Benchmark for Cr3Si-type Ta3Si

Band gap
- calculated, PBE+rVV10L: 0.00 eV
- calculated, LAK: 0.00 eV
- calculated, optB88-vdW: 0.00 eV
- calculated, revPBE: 0.00 eV
- calculated, PW91: 0.00 eV
- calculated, DFT-LDA: 0.00 eV
- calculated, r2SCAN meta-GGA: 0.00 eV
- calculated, r²SCAN+D3(BJ)-ATM+SOC: 0.00 eV
- calculated, BLYP: 0.00 eV
- calculated, SCAN: 0.00 eV
- calculated, TM: 0.00 eV
- calculated, DFT (PBE): 0.00 eV
- calculated, HSE06 hybrid DFT: 0.00 eV
- calculated, DFT (PBEsol): 0.00 eV
- measured: 0 eV (A15, a metal, no gap)